Calculated properties

r²SCAN predicts that GeSiO4 (P-6m2) (remark: doubtful) has a directionally averaged hole effective mass (harmonic mean) of 1.856 m_e.

GGA-PBEsol gives GeZrO4 (P21/m) (ε_[010] = +2%, uniaxial) (remark: doubtful) a directionally averaged hole effective mass (harmonic mean) of 2.857 m_e.